Relaxed structures from a DFT study of interstitial H near the interface of orthorhombic HfO2(100) on amorphous SiO2

They can include metastable forms and reference structures, such as a clean host or a free molecule. Learned potentials proposed many of the starting structures, and made any amorphous part.

A periodic cell (HHf50O174Si37, charge +1), relaxed in HSE06:
262
Lattice="11.2608 0 0 0.0512 11.2991 0 0 0 25.829" pbc="T T T"
O 9.659 7.977 0.022
O 11.182 10.221 0.039
O 6.727 1.08 0.152
O 2.894 6.014 0.158
O 4.96 7.634 0.215
O 9.289 1.919 0.3
O 0.363 6.778 0.322
O 7.255 8.851 0.261
O 4.884 4.155 0.418
O 2.463 10.924 0.385
Hf 2.404 1.842 0.952
Hf 9.088 4.126 0.964
Hf 1.108 4.976 0.981
Hf 3.562 9.3 1.089
Hf 11.26 8.578 1.203
Hf 4.63 5.874 1.301
Hf 6.816 10.686 1.266
Hf 10.432 0.613 1.439
Hf 5.885 2.8 1.358
Hf 8.201 7.387 1.409
O 4.227 1.614 1.786
O 8.767 10.717 1.755
O 10.877 3.714 1.856
O 6.564 6.198 1.888
O 1.868 8.435 1.889
O 0.95 1.097 2.449
O 7.672 3.33 2.424
O 2.019 3.391 2.439
O 5.313 10.058 2.396
O 3.193 5.567 2.646
O 8.862 5.597 2.58
O 4.162 7.875 2.642
O 9.889 7.912 2.562
O 6.466 1.019 2.724
O 11.002 10.196 2.675
O 0.72 6.135 2.944
O 5.291 4.022 3.023
O 7.481 8.659 2.982
O 3.023 10.687 3.023
O 9.774 1.631 3.112
Hf 4.595 0.516 3.6
Hf 0.263 2.842 3.614
Hf 7.038 5.102 3.646
Hf 2.423 7.303 3.61
Hf 9.245 9.666 3.713
Hf 7.924 1.812 4.019
Hf 3.422 4.062 4.012
Hf 10.269 6.285 4.02
Hf 5.639 8.562 3.961
Hf 1.268 10.839 3.979
O 3.495 1.972 4.465
O 10.31 4.23 4.527
O 5.811 6.507 4.485
O 1.255 8.755 4.503
O 8.077 11.065 4.533
O 0.517 1.287 5.019
O 5.053 10.322 5.014
O 7.277 3.561 5.053
O 2.745 5.808 5.107
O 9.534 8.081 5.051
O 1.676 3.54 5.216
O 8.439 5.811 5.204
O 3.931 8.056 5.24
O 10.679 10.343 5.25
O 6.162 1.3 5.31
O 4.66 4.256 5.718
O 0.178 6.518 5.726
O 6.928 8.799 5.679
O 2.463 11.052 5.716
O 9.134 2.029 5.755
Hf 2.297 1.796 6.265
Hf 9.07 4.075 6.282
Hf 4.556 6.325 6.264
Hf 0.075 8.602 6.255
Hf 6.827 10.856 6.267
Hf 10.322 0.632 6.6
Hf 1.357 5.116 6.649
Hf 8.085 7.403 6.585
Hf 3.638 9.642 6.602
Hf 5.833 2.872 6.652
O 6.397 6.214 7.113
O 1.913 8.528 7.132
O 4.111 1.745 7.187
O 10.896 3.966 7.17
O 8.64 10.796 7.17
O 0.828 1.14 7.585
O 9.862 7.937 7.632
O 5.392 10.208 7.637
O 7.606 3.432 7.706
O 3.142 5.645 7.678
O 8.745 5.669 7.82
O 4.263 7.948 7.842
O 10.998 10.177 7.801
O 1.982 3.381 7.917
O 6.496 1.158 7.951
O 0.766 6.243 8.342
O 7.5 8.535 8.33
O 9.738 1.744 8.42
O 5.237 3.947 8.42
O 3.068 10.782 8.364
Hf 4.719 0.638 8.933
Hf 0.18 2.873 8.925
Hf 6.919 5.2 8.888
Hf 2.496 7.402 8.856
Hf 9.194 9.702 8.857
Hf 1.219 10.785 9.132
Hf 10.169 6.399 9.165
Hf 7.898 1.919 9.327
Hf 3.413 4.023 9.328
Hf 5.68 8.673 9.273
O 5.676 6.579 9.683
O 1.213 8.734 9.65
O 10.277 4.334 9.821
O 3.516 1.953 9.978
O 8.248 11.221 9.956
O 0.625 1.219 10.097
O 2.722 5.815 10.241
O 9.561 8.139 10.22
O 5.146 10.434 10.229
O 10.668 10.339 10.334
O 7.27 3.704 10.392
O 8.378 5.955 10.377
O 3.868 8.169 10.518
O 6.159 1.453 10.598
O 1.593 3.531 10.608
O 4.63 4.291 11.042
O 11.261 6.545 11.002
O 6.971 8.922 10.953
O 9.106 2.207 11.136
O 2.26 10.818 11.101
Hf 4.446 6.382 11.416
Hf 0.123 8.635 11.413
Hf 2.161 1.551 11.484
Hf 9.007 4.262 11.465
Hf 9.938 0.412 11.645
Hf 6.711 10.928 11.64
Hf 1.231 5.257 11.825
Hf 8.202 7.539 11.818
Hf 5.886 3.039 12.071
O 6.363 6.34 12.149
O 1.808 8.213 12.292
Hf 3.337 9.466 12.272
O 10.805 3.986 12.508
O 0.271 1.48 12.608
O 8.437 11.052 12.574
O 3.007 5.787 12.81
O 3.455 1.017 12.941
O 9.867 8.162 12.87
O 10.963 10.294 12.906
O 8.759 5.789 12.964
O 5.156 10.36 13.043
O 6.077 1.263 13.101
O 4.6 7.719 13.141
O 1.89 3.276 13.241
O 7.443 3.79 13.203
Si 0.282 2.874 13.389
O 7.274 8.246 13.535
O 4.535 3.408 13.572
Si 6.081 7.214 13.551
Si 4.774 0.513 13.738
O 0.8 5.832 13.757
Si 10.316 9.267 13.987
Si 7.777 5.145 14.097
O 2.723 9.849 14.156
Si 2.278 6.108 14.29
Si 3.157 3.504 14.352
O 6.455 5.994 14.602
O 0.314 8.722 14.829
O 11.027 2.7 14.875
Si 1.898 8.906 15.145
O 9.192 9.617 15.108
O 2.877 4.872 15.158
O 2.542 7.418 15.171
O 4.751 0.676 15.372
O 2.827 2.349 15.457
O 8.657 4.979 15.456
O 0.391 0.298 15.98
Si 11.061 1.763 16.169
Si 4.08 1.821 16.32
O 9.458 7.364 16.442
O 5.027 3.157 16.475
O 9.508 1.6 16.621
Si 9.197 8.965 16.596
Si 9.357 5.785 16.664
O 1.832 9.506 16.676
O 10.776 5.032 16.981
Si 0.607 10.439 17.135
O 0.524 2.619 17.349
O 7.456 3.115 17.279
O 7.779 9.183 17.408
O 10.443 9.668 17.38
Si 5.969 3.624 17.683
O 3.676 1.408 17.843
Si 8.564 2.114 17.774
Si 11.137 3.895 18.038
O 6.067 5.2 18.064
O 8.631 5.526 18.087
O 0.952 11.274 18.484
O 7.971 0.969 18.687
O 9.662 3.14 18.701
Si 7.302 5.82 18.941
Si 7.066 8.919 18.864
O 5.53 2.805 18.993
O 7.311 7.377 19.244
O 5.462 9.066 19.16
Si 4.245 1.873 19.304
H 9.209 3.71 19.349
O 0.605 4.375 19.341
O 1.273 6.919 19.671
O 10.006 0.023 19.944
O 7.806 9.924 19.899
Si 0.344 10.948 19.945
Si 8.426 0.076 19.973
O 4.748 0.587 20.11
O 0.511 9.369 20.09
O 3.281 2.681 20.341
O 7.47 4.998 20.325
Si 1.173 5.473 20.378
O 3.07 8.748 20.379
Si 1.54 8.251 20.566
Si 4.676 8.802 20.582
O 2.642 5.099 20.869
O 0.965 0.482 21.129
O 5.082 4.354 21.18
O 8.008 0.899 21.264
O 5.182 7.453 21.317
Si 3.566 3.906 21.404
Si 6.585 4.617 21.648
Si 4.688 0.21 21.691
O 0.193 5.53 21.658
O 5.056 9.94 21.669
O 1.078 7.939 22.083
O 7.253 3.268 22.202
O 3.255 0.482 22.309
Si 7.247 1.678 22.427
Si 1.687 0.69 22.549
O 5.755 1.087 22.526
O 6.534 5.798 22.746
Si 0.467 6.629 22.837
Si 5.477 7.032 22.861
O 3.358 3.676 22.991
O 1.38 2.163 23.137
O 4.113 6.669 23.622
O 1.257 10.898 23.65
O 10.367 6.763 23.676
O 6.181 8.225 23.718
O 8.098 1.429 23.773
O 1.645 6.219 23.833
Si 2.506 2.864 24.122
Si 2.855 6.953 24.647
O 3.307 1.744 24.934
O 2.691 8.48 25.133
Si 5.882 8.677 25.227
Si 1.16 11.069 25.24
Si 7.918 1.931 25.275
Si 10.16 6.436 25.27
O 1.881 3.586 25.485
O 10.651 4.797 25.523
O 7.425 3.426 25.621
O 5.212 10.098 25.615
O 0.595 1.233 25.756
O 8.611 5.893 25.809

A periodic cell (HHf50O174Si37, net moment 1 μB), relaxed in HSE06:
262
Lattice="11.2608 0 0 0.0512 11.2991 0 0 0 25.829" pbc="T T T"
O 9.645 7.979 0.023
O 11.162 10.229 0.048
O 6.708 1.091 0.14
O 2.875 6.014 0.136
O 4.94 7.647 0.224
O 9.267 1.912 0.276
O 0.349 6.777 0.316
O 7.243 8.852 0.281
O 4.868 4.157 0.419
O 2.447 10.925 0.37
Hf 2.397 1.843 0.937
Hf 9.074 4.122 0.949
Hf 1.095 4.969 0.955
Hf 3.549 9.296 1.069
Hf 11.248 8.578 1.199
Hf 6.801 10.699 1.25
Hf 5.877 2.801 1.349
Hf 4.612 5.88 1.286
Hf 10.414 0.619 1.431
Hf 8.193 7.383 1.411
O 4.217 1.614 1.782
O 10.865 3.708 1.842
O 8.748 10.719 1.754
O 6.548 6.194 1.879
O 1.857 8.438 1.884
O 0.935 1.099 2.446
O 7.663 3.332 2.416
O 2.009 3.396 2.428
O 5.309 10.062 2.387
O 3.19 5.572 2.641
O 8.851 5.597 2.577
O 4.148 7.884 2.64
O 9.883 7.912 2.562
O 6.456 1.025 2.717
O 10.986 10.2 2.674
O 0.712 6.135 2.939
O 5.283 4.014 3.025
O 7.477 8.642 2.994
O 3.011 10.694 3.019
O 9.761 1.636 3.106
Hf 4.584 0.519 3.592
Hf 0.256 2.845 3.604
Hf 7.026 5.104 3.64
Hf 2.411 7.306 3.605
Hf 9.232 9.667 3.711
Hf 7.913 1.816 4.013
Hf 3.414 4.065 4.005
Hf 10.261 6.285 4.016
Hf 5.628 8.565 3.956
Hf 1.255 10.844 3.973
O 3.483 1.975 4.459
O 10.301 4.231 4.52
O 5.799 6.509 4.479
O 1.245 8.759 4.498
O 8.065 11.068 4.526
O 0.506 1.293 5.016
O 7.269 3.565 5.048
O 9.527 8.083 5.049
O 5.043 10.326 5.007
O 2.737 5.812 5.102
O 1.667 3.545 5.21
O 8.431 5.813 5.2
O 3.923 8.06 5.239
O 10.67 10.347 5.248
O 6.152 1.305 5.305
O 4.65 4.259 5.714
O 0.171 6.521 5.722
O 6.917 8.803 5.677
O 2.451 11.056 5.713
O 9.123 2.031 5.75
Hf 2.287 1.801 6.262
Hf 9.062 4.078 6.279
Hf 4.547 6.329 6.262
Hf 0.067 8.607 6.254
Hf 6.817 10.86 6.264
Hf 10.314 0.637 6.6
Hf 5.825 2.876 6.65
Hf 1.351 5.12 6.647
Hf 8.077 7.407 6.582
Hf 3.628 9.647 6.599
O 6.389 6.216 7.108
O 1.905 8.53 7.128
O 4.102 1.749 7.18
O 10.889 3.97 7.165
O 8.633 10.798 7.16
O 0.821 1.145 7.585
O 9.855 7.94 7.627
O 5.382 10.213 7.629
O 7.599 3.436 7.702
O 3.135 5.651 7.674
O 8.737 5.673 7.816
O 4.254 7.953 7.84
O 10.991 10.183 7.801
O 6.487 1.165 7.943
O 1.973 3.388 7.915
O 0.76 6.249 8.337
O 7.492 8.539 8.322
O 9.732 1.749 8.414
O 5.231 3.948 8.415
O 3.058 10.786 8.363
Hf 4.711 0.647 8.931
Hf 0.174 2.877 8.927
Hf 6.913 5.203 8.89
Hf 2.49 7.407 8.859
Hf 9.183 9.708 8.857
Hf 1.212 10.792 9.138
Hf 10.163 6.402 9.164
Hf 7.891 1.924 9.328
Hf 3.408 4.024 9.335
Hf 5.674 8.676 9.272
O 1.206 8.742 9.647
O 5.671 6.583 9.676
O 10.273 4.337 9.816
O 8.226 11.223 9.934
O 3.503 1.954 9.973
O 0.613 1.227 10.103
O 2.717 5.819 10.237
O 9.555 8.143 10.212
O 5.145 10.441 10.214
O 10.655 10.349 10.334
O 7.268 3.71 10.39
O 8.374 5.956 10.374
O 3.865 8.174 10.518
O 6.151 1.462 10.591
O 1.595 3.535 10.612
O 6.967 8.926 10.942
O 4.63 4.296 11.035
O 11.254 6.548 10.996
O 9.102 2.209 11.131
O 2.248 10.824 11.109
Hf 4.439 6.386 11.419
Hf 0.11 8.641 11.413
Hf 2.151 1.562 11.5
Hf 9.004 4.267 11.475
Hf 6.704 10.934 11.63
Hf 9.948 0.424 11.656
Hf 1.22 5.262 11.833
Hf 8.193 7.539 11.818
Hf 5.893 3.052 12.085
O 6.355 6.337 12.14
O 1.798 8.208 12.28
Hf 3.318 9.466 12.289
O 10.81 3.987 12.499
O 0.271 1.492 12.619
O 8.432 11.058 12.553
O 2.998 5.802 12.809
O 3.457 1.029 12.938
O 9.857 8.168 12.857
O 10.955 10.293 12.901
O 8.76 5.794 12.963
O 5.148 10.361 13.023
O 6.07 1.267 13.092
O 7.462 3.794 13.204
O 4.599 7.711 13.152
O 1.881 3.28 13.269
Si 0.264 2.882 13.422
O 7.264 8.245 13.521
O 4.54 3.443 13.558
Si 6.082 7.199 13.554
Si 4.772 0.509 13.735
O 0.794 5.853 13.747
Si 10.295 9.27 13.987
Si 7.812 5.141 14.129
O 2.7 9.852 14.158
Si 2.267 6.139 14.292
Si 3.17 3.522 14.359
O 6.472 5.985 14.597
O 0.294 8.725 14.82
O 10.946 2.726 14.876
O 9.156 9.614 15.079
O 2.876 4.898 15.15
O 2.514 7.445 15.187
Si 1.864 8.939 15.175
O 4.749 0.635 15.361
O 2.898 2.372 15.466
O 8.697 4.985 15.47
O 0.422 0.418 15.979
Si 4.135 1.801 16.33
Si 11.089 1.892 16.26
O 5.145 3.074 16.49
O 9.375 7.382 16.469
Si 9.149 8.987 16.587
O 10.997 5.276 16.741
Si 9.464 5.785 16.667
O 1.773 9.583 16.682
O 9.627 1.65 16.844
Si 0.54 10.544 17.119
O 0.679 2.834 17.251
O 10.403 9.72 17.329
O 7.557 2.944 17.401
O 7.735 9.231 17.383
Si 0.806 4.412 17.607
Si 6.097 3.5 17.721
O 3.692 1.379 17.838
O 6.221 5.084 18.033
Si 8.67 2.014 18.076
O 8.827 5.385 18.102
O 0.73 0.102 18.479
O 7.987 0.666 18.643
Si 7.078 8.831 18.833
Si 7.459 5.706 18.902
O 5.545 2.743 19.034
O 7.396 7.285 19.059
O 0.418 4.476 19.214
O 5.474 8.953 19.152
Si 4.255 1.82 19.312
O 9.421 2.65 19.346
H 10.022 3.401 19.328
O 1.281 6.902 19.666
O 0.702 9.401 19.969
O 7.79 9.732 19.967
Si 0.309 10.945 19.956
Si 8.437 11.204 20.009
O 4.702 0.507 20.11
O 10.007 11.06 20.169
Si 1.073 5.441 20.329
O 3.296 2.623 20.358
O 7.471 5.06 20.375
O 3.141 8.624 20.445
Si 1.584 8.224 20.548
Si 4.742 8.726 20.598
O 2.524 4.999 20.838
O 0.948 0.499 21.12
O 5.031 4.415 21.138
O 7.873 0.747 21.262
O 5.29 7.398 21.338
Si 3.54 3.89 21.373
Si 6.553 4.598 21.618
O 0.131 5.542 21.639
Si 4.666 0.143 21.693
O 5.096 9.885 21.676
O 1.012 7.967 22.046
O 7.16 3.205 22.134
O 3.225 0.365 22.324
Si 7.184 1.625 22.385
Si 1.67 0.662 22.535
O 5.683 1.056 22.552
O 6.505 5.697 22.815
Si 0.43 6.645 22.798
Si 5.507 6.974 22.885
O 3.368 3.675 22.978
O 1.404 2.139 23.137
O 4.104 6.685 23.621
O 1.202 10.892 23.648
O 8.056 1.434 23.742
O 10.348 6.777 23.673
O 6.218 8.163 23.75
O 1.622 6.247 23.797
Si 2.523 2.858 24.103
Si 2.833 6.957 24.622
O 3.323 1.754 24.942
O 2.672 8.481 25.13
Si 7.896 1.936 25.24
Si 5.882 8.667 25.228
Si 1.136 11.072 25.233
Si 10.148 6.44 25.259
O 1.876 3.582 25.467
O 10.639 4.796 25.51
O 7.412 3.431 25.614
O 5.209 10.094 25.596
O 0.582 1.238 25.756
O 8.603 5.894 25.808

A periodic cell (HHf50O174Si37, net moment 1 μB), relaxed in HSE06:
262
Lattice="11.2608 0 0 0.0512 11.2991 0 0 0 25.829" pbc="T T T"
O 9.646 7.972 0.01
O 11.165 10.22 0.037
O 6.714 1.077 0.147
O 2.874 6.009 0.157
O 4.939 7.641 0.215
O 9.274 1.908 0.289
O 0.341 6.764 0.322
O 7.239 8.844 0.26
O 4.87 4.148 0.421
O 2.447 10.917 0.382
Hf 2.399 1.834 0.942
Hf 9.076 4.115 0.948
Hf 1.091 4.957 0.953
Hf 3.547 9.292 1.083
Hf 11.252 8.571 1.189
Hf 4.618 5.874 1.286
Hf 6.807 10.683 1.255
Hf 10.422 0.608 1.429
Hf 5.88 2.792 1.351
Hf 8.194 7.379 1.399
O 8.757 10.707 1.748
O 4.222 1.604 1.783
O 10.866 3.7 1.843
O 6.554 6.189 1.876
O 1.854 8.428 1.892
O 0.942 1.091 2.444
O 7.67 3.322 2.416
O 2.013 3.39 2.428
O 5.314 10.053 2.395
O 8.855 5.59 2.57
O 4.152 7.876 2.639
O 9.886 7.903 2.551
O 6.462 1.014 2.718
O 3.21 5.564 2.652
O 10.993 10.19 2.668
O 0.721 6.119 2.94
O 5.293 3.999 3.028
O 7.479 8.641 2.981
O 3.018 10.681 3.016
O 9.768 1.623 3.106
Hf 4.592 0.51 3.593
Hf 0.261 2.836 3.604
Hf 7.032 5.094 3.637
Hf 2.416 7.294 3.605
Hf 9.239 9.657 3.704
Hf 7.92 1.806 4.011
Hf 3.421 4.055 4.006
Hf 10.266 6.276 4.009
Hf 5.634 8.555 3.955
Hf 1.261 10.833 3.971
O 3.489 1.964 4.457
O 10.304 4.222 4.516
O 5.806 6.5 4.476
O 1.252 8.749 4.498
O 8.072 11.057 4.524
O 0.513 1.282 5.011
O 7.275 3.556 5.046
O 9.533 8.073 5.042
O 5.049 10.316 5.009
O 2.741 5.802 5.105
O 1.672 3.534 5.206
O 8.437 5.804 5.195
O 3.929 8.049 5.235
O 10.676 10.336 5.242
O 6.159 1.294 5.302
O 9.129 2.022 5.747
O 4.656 4.249 5.712
O 0.174 6.511 5.717
O 6.924 8.792 5.672
O 2.459 11.045 5.708
Hf 0.073 8.596 6.249
Hf 2.295 1.79 6.258
Hf 9.068 4.069 6.275
Hf 4.554 6.319 6.259
Hf 6.825 10.85 6.261
Hf 10.32 0.626 6.594
Hf 5.832 2.866 6.647
Hf 1.357 5.11 6.643
Hf 8.084 7.396 6.578
Hf 3.636 9.637 6.596
O 6.397 6.205 7.102
O 1.912 8.522 7.124
O 4.111 1.736 7.176
O 10.896 3.958 7.158
O 8.638 10.788 7.159
O 0.827 1.132 7.574
O 9.861 7.929 7.623
O 5.392 10.202 7.631
O 7.607 3.425 7.697
O 3.142 5.64 7.672
O 8.745 5.663 7.81
O 4.262 7.942 7.833
O 10.995 10.171 7.794
O 6.496 1.153 7.941
O 1.983 3.376 7.905
O 0.766 6.237 8.332
O 7.5 8.527 8.319
O 9.739 1.737 8.41
O 5.238 3.939 8.409
O 3.068 10.776 8.356
Hf 4.721 0.635 8.928
Hf 0.182 2.868 8.919
Hf 6.92 5.193 8.884
Hf 2.497 7.397 8.853
Hf 9.192 9.696 8.853
Hf 1.22 10.777 9.127
Hf 10.17 6.391 9.161
Hf 7.899 1.913 9.324
Hf 3.414 4.017 9.326
Hf 5.68 8.667 9.269
O 1.209 8.727 9.639
O 5.677 6.573 9.669
O 10.276 4.326 9.808
O 8.243 11.213 9.939
O 3.518 1.948 9.966
O 0.632 1.215 10.081
O 2.722 5.81 10.231
O 9.562 8.133 10.209
O 5.144 10.43 10.222
O 10.667 10.336 10.328
O 7.274 3.697 10.381
O 8.38 5.947 10.367
O 3.87 8.164 10.505
O 6.159 1.447 10.588
O 1.599 3.526 10.594
O 6.972 8.917 10.939
O 4.634 4.288 11.029
O 11.263 6.538 10.993
O 9.107 2.197 11.127
O 2.256 10.81 11.092
Hf 4.444 6.378 11.411
Hf 0.123 8.631 11.41
Hf 2.163 1.545 11.482
Hf 9.007 4.256 11.465
Hf 9.943 0.405 11.646
Hf 6.707 10.923 11.635
Hf 1.231 5.249 11.825
Hf 8.203 7.531 11.813
Hf 5.89 3.037 12.075
O 6.361 6.334 12.131
O 1.814 8.207 12.271
Hf 3.337 9.466 12.278
O 10.815 3.975 12.486
O 0.282 1.474 12.582
O 8.434 11.043 12.558
O 3.007 5.786 12.8
O 3.462 0.995 12.925
O 9.867 8.155 12.855
O 10.958 10.283 12.899
O 8.759 5.782 12.952
O 5.165 10.352 13.041
O 6.077 1.257 13.089
O 4.605 7.713 13.133
O 1.894 3.266 13.231
O 7.453 3.787 13.189
Si 0.282 2.862 13.385
Si 6.085 7.199 13.542
O 7.273 8.237 13.518
O 4.533 3.402 13.552
Si 4.779 0.506 13.741
O 0.804 5.827 13.746
Si 10.313 9.253 13.987
Si 7.798 5.134 14.109
O 2.722 9.837 14.151
Si 2.28 6.102 14.289
Si 3.161 3.492 14.351
O 6.462 5.981 14.585
O 10.996 2.671 14.841
O 0.321 8.7 14.801
O 2.89 4.867 15.143
O 9.186 9.591 15.096
O 2.547 7.415 15.162
Si 1.893 8.901 15.15
O 4.755 0.67 15.368
O 2.844 2.331 15.438
O 8.681 4.973 15.447
O 0.379 0.291 15.956
Si 11.023 1.758 16.171
Si 4.086 1.817 16.33
O 9.485 7.342 16.41
O 5.022 3.149 16.495
O 9.472 1.558 16.571
Si 9.192 8.93 16.59
Si 9.381 5.76 16.687
O 1.815 9.508 16.67
O 10.776 5.009 17.025
Si 0.581 10.449 17.121
O 0.544 2.625 17.287
O 7.457 3.075 17.26
O 7.769 9.138 17.39
O 10.433 9.65 17.363
Si 6.003 3.585 17.701
O 3.666 1.384 17.84
Si 8.649 2.167 17.814
Si 11.037 3.803 18.088
O 6.062 5.157 18.106
O 8.597 5.562 18.069
O 0.908 11.276 18.477
O 8.01 0.957 18.654
O 9.682 3.093 18.658
Si 7.056 8.899 18.854
O 5.532 2.759 19.003
Si 7.304 5.799 18.966
O 5.444 9.045 19.144
Si 4.235 1.851 19.303
O 0.65 4.31 19.319
O 7.285 7.368 19.259
O 1.257 6.88 19.658
Si 8.411 0.081 19.943
O 7.774 9.928 19.873
Si 0.325 10.92 19.939
O 10.039 11.249 20.017
O 4.704 0.55 20.11
O 0.529 9.342 20.057
O 3.276 2.661 20.346
Si 1.147 5.419 20.345
O 7.439 5.054 20.385
O 3.067 8.702 20.369
Si 1.535 8.21 20.541
Si 4.672 8.773 20.566
O 2.616 5.089 20.89
O 0.982 0.442 21.117
O 7.964 0.881 21.245
O 5.06 4.355 21.182
O 5.178 7.43 21.318
Si 3.551 3.897 21.394
O 0.177 5.51 21.642
Si 4.676 0.178 21.687
Si 6.562 4.616 21.664
O 5.043 9.908 21.664
H 10.167 2.938 21.869
O 1.069 7.921 22.069
O 7.198 3.258 22.236
O 3.253 0.441 22.34
Si 7.224 1.665 22.406
Si 1.683 0.657 22.538
O 5.736 1.057 22.527
O 6.485 5.769 22.801
Si 0.45 6.609 22.807
Si 5.454 7.02 22.862
O 3.352 3.66 22.99
O 1.381 2.127 23.14
O 4.08 6.69 23.627
O 1.237 10.876 23.648
O 10.354 6.755 23.662
O 6.164 8.216 23.719
O 8.077 1.409 23.761
O 1.611 6.209 23.839
Si 2.505 2.842 24.108
Si 2.82 6.95 24.641
O 3.311 1.739 24.942
O 2.652 8.474 25.147
Si 5.867 8.675 25.22
Si 1.146 11.062 25.232
Si 7.904 1.922 25.254
Si 10.147 6.428 25.251
O 1.871 3.57 25.473
O 10.637 4.784 25.507
O 7.414 3.418 25.615
O 5.198 10.096 25.613
O 0.585 1.227 25.752
O 8.602 5.885 25.801
